DFT results

Compound & System & Functional & Remark & Initial-state O 1s core-level binding energy shift relative to the O average in the defect-free film [eV] & Initial-state O 1s core-level binding energy shift relative to the same atom in the defect-free structure [eV] \\
\hline
non-crystalline InGaZnO$_{4}$ formed by cooling at 3 kelvin per picosecond & O atom (neighbours In at 2.08 Å (which has 5 O), In at 2.12 Å (5 O), In at 2.17 Å (6 O); 2.54 Å from the defect) at an O vacancy holding two H (charge 0; as two H on metals; the missing O was bonded to 1 In, 1 Ga and 2 Zn; nearest metals Ga at 1.9 Å, Zn at 2.2 Å, In at 2.4 Å, Zn at 2.5 Å and Ga at 3.5 Å) & DFT-r2SCAN & not checked against measurements; a learned potential made the glass; with the core hole its sign may differ & -0.03 & -0.80 \\